Calculated properties

Within r2SCAN meta-GGA, Ag6S2F in C2/m is found to have an avg. Bader charge (Ag) of 0.38 e, an avg. Bader charge (S) of -0.75 e and an avg. Bader charge (F) of -0.77 e.

Hg2Cl5 in C2/c was studied in r2SCAN+rVV10, where its avg. Bader charge (Hg) equals 0.87 e and its avg. Bader charge (Cl) equals -0.35 e.

Within r2SCAN meta-GGA, NiPd2 in Immm is found to have an avg. Bader charge (Ni) of 0.33 e and an avg. Bader charge (Pd) of -0.17 e.

Within r2SCAN meta-GGA, ordered Ba0.5Ca0.5GaSi in P6_3/mmc is found to have an avg. Bader charge (Ba) of 1.16 e, an avg. Bader charge (Ca) of 1.37 e, an avg. Bader charge (Ga) of -0.43 e and an avg. Bader charge (Si) of -0.84 e.

Within r2SCAN meta-GGA, Cs4KCd3F12 in Im-3m is found to have an avg. Bader charge (Cs) of 0.92 e, an avg. Bader charge (K) of 0.88 e, an avg. Bader charge (Cd) of 1.54 e and an avg. Bader charge (F) of -0.77 e.

Zr3PdPt2In2Ga in Amm2 was studied in r2SCAN meta-GGA, where its avg. Bader charge (Zr) equals 1.71 e, its avg. Bader charge (Pd) equals -1.24 e, its avg. Bader charge (Pt) equals -1.98 e, its avg. Bader charge (In) equals 0.02 e and its avg. Bader charge (Ga) equals 0.05 e.

PbIn2Br2Cl2 in C2/m was studied in r2SCAN+rVV10, where its avg. Bader charge (Pb) equals 1.26 e, its avg. Bader charge (In) equals 0.75 e, its avg. Bader charge (Br) equals -0.66 e and its avg. Bader charge (Cl) equals -0.73 e.

Within r2SCAN+rVV10, CH2ClF in P21 is found to have an avg. Bader charge (C) of 0.69 e, an avg. Bader charge (H) of 0.13 e, an avg. Bader charge (Cl) of -0.26 e and an avg. Bader charge (F) of -0.68 e.

Na5PaTe5 in C2/m was studied in r2SCAN+rVV10, where its avg. Bader charge (Na) equals 0.85 e, its avg. Bader charge (Pa) equals 1.97 e and its avg. Bader charge (Te) equals -1.24 e.

Within r2SCAN meta-GGA, SrMg4Cu2 in P42/mnm is found to have an avg. Bader charge (Sr) of 1.32 e, an avg. Bader charge (Mg) of 1.12 e and an avg. Bader charge (Cu) of -2.90 e.

Within r2SCAN+U, Mg(VO)2(PO4)2 in C2/m is found to have an avg. Bader charge (Mg) of 1.78 e, an avg. Bader charge (V) of 2.19 e, an avg. Bader charge (P) of 3.89 e and an avg. Bader charge (O) of -1.39 e.

Within r2SCAN+rVV10, ZrP2S6 in R3 is found to have an avg. Bader charge (Zr) of 2.18 e, an avg. Bader charge (P) of 1.33 e and an avg. Bader charge (S) of -0.81 e.

Within r2SCAN meta-GGA, ScZrS3 in P21/m is found to have an avg. Bader charge (Sc) of 1.79 e, an avg. Bader charge (Zr) of 2.01 e and an avg. Bader charge (S) of -1.27 e.

Hf4VN4 in I4/m was studied in r2SCAN meta-GGA, where its avg. Bader charge (Hf) equals 1.81 e, its avg. Bader charge (V) equals 0.67 e and its avg. Bader charge (N) equals -1.98 e.

MnCoCuZn in F-43m was studied in r2SCAN meta-GGA, where its avg. Bader charge (Mn) equals 0.54 e, its avg. Bader charge (Co) equals -0.23 e, its avg. Bader charge (Cu) equals -0.39 e and its avg. Bader charge (Zn) equals 0.08 e.

MgCoRh2 in P4/mmm was studied in r2SCAN meta-GGA, where its avg. Bader charge (Mg) equals 1.58 e, its avg. Bader charge (Co) equals 0.46 e and its avg. Bader charge (Rh) equals -1.02 e.